DFT (PBEsol) predicts that TaNbMoRh (No. 99) (remark: without LO-TO splitting) has a top zone-centre optical mode of 249 cm⁻¹.